According to r²SCAN, La₂Mg₄IrPd (Amm2) has an unscreened free-carrier plasma energy ħω_p of 3.06 eV, a smallest principal Drude plasma energy ħω_p of 2.17 eV, a lowest bulk plasmon energy of 11.60 eV, a plasmonic figure of merit −ε′/ε″ at 633 nm of 0.18, a solar energy absorption of an opaque layer of 41 % and a luminous transmittance T_lum for a 10 nm thin film of 26 %.
At the r2SCAN+rVV10 level, C16H6Cl2N4 (P21/c) shows a formation energy per atom of 0.13 eV atom⁻¹.